According to DFT (r2SCAN), Ta₂Ge (space group Pnma, orthorhombic) has a calculated energy band gap of 0.00 eV. Experimentally, Ta2Ge (phase not stated) has a band gap of 0 eV (a metal, no gap).
At the DFT (r2SCAN) level, SnAlAg₂ (space group P4/mmm, tetragonal) shows a color coordinate L* of 90, an a* coordinate in CIELAB color space of 1, a CIELAB yellow-blue coordinate b* of -2 and a C* (CIELAB color) of 2.
According to DFT (r2SCAN), Au₃IrMg₄ (space group P4/mmm, tetragonal) has a DOS at EF with SOC of 0.25 per eV per atom.
According to DFT (r2SCAN), HfZr2Ga2 (space group P4/mbm) has a μ0M of 0.12 T and a DOS spin polarization at EF of -19 %.
According to DFT (r2SCAN), Zr5Co2Pd (space group I4/mcm) has a Pd quadrupolar coupling constant CQ (absolute value) of 117 MHz and a frequency of the uppermost Pd NQR line of 35.2 MHz.
At the r2SCAN+rVV10 shifted to the HSE06 gap level, C2H6ClN5O4 (space group P-1) shows a refractive index at 589 nm at 50° to the c axis of 1.51, a refractive index at 589 nm for light polarized at 30° to b of 1.73 and a refractive index at 589 nm at 42° to the c axis of 1.76.
According to DFT (r2SCAN), RuTaSi (space group Ima2, orthorhombic) has a density of electronic states at εF of 0.58 per eV per atom.
According to DFT (r2SCAN), Ti₂SiSb₃ (space group P4̄m2, tetragonal) has a reflectivity (450 nm) of 55 %, a reflectivity (550 nm) of 57 %, a reflectivity (633 nm) of 59 % and a reflectivity (650 nm) of 58 %.
At the r2SCAN shifted to the HSE06 gap level, GaKGeO₄ (space group P31c, trigonal) shows an ordinary refractive index at 589 nm of 1.65 and a nc(589 nm) of 1.62.
According to DFT (r2SCAN), Tb₂GeB₂O₈ (space group Pbcn, orthorhombic) has a formation energy of -3.03 eV/atom.
According to DFT (r2SCAN), Mg₂Sc₃Y (space group P4/mmm, tetragonal) has a plasma energy ħω_p of 2.25 eV, a root mean square (RMS) electron velocity on the Fermi surface of 2.18 ×10⁵ m/s, a ρ·λ of 23.5 ×10⁻¹⁶ Ω m², a minimum plasma energy ħω_p of 1.94 eV, an ωp,max of 2.39 eV and a resistivity–mean free path product along the best axis of 21.8 ×10⁻¹⁶ Ω m².
According to DFT (r2SCAN), SrCo2Si (space group R-3m) has a compression modulus of 85 GPa.